tetragonal PdCo₂Fe in P4mm, +3.6% biaxial strain in the (110) plane; GGA-PBEsol; DOS within ~0.2 eV of EF: 0.881 states/eV per atom; mean carrier speed at the Fermi energy: 3.308 10⁵ m/s; degree of spin polarisation around EF: -61.81 %; largest single-site spin moment (m_max): 2.855 μB
cubic Ag₃Y in Fm3̄m; WC; DOS within ~0.2 eV of EF: 0.600 states/eV per atom; mean carrier speed at the Fermi energy: 6.116 10⁵ m/s